First-principles data

When a Si atom (bonded to 2 H and N, and to 2 O of the surface) of intact adsorbed SiH3(NiPr2) on ZrO2(-111) (monoclinic, hydroxylated, bridging OH at 4.5 nm⁻²) (adsorption density 0.75 nm⁻²) is calculated with r2SCAN+rVV10 (remark: a bond of the surface opens), the distance from Si to its nearest bonded H neighbour is 1.50 Å, the maximum bond distance r_max(Si–H) is 1.64 Å, the r(Si-N) is 1.78 Å, the distance from Si to the nearest surface O atom is 1.81 Å, the maximum bond length r_max(Si–O_surf) is 1.83 Å and the vertical distance above the highest heavy atom of the adsorbate-free surface is 0.8 Å.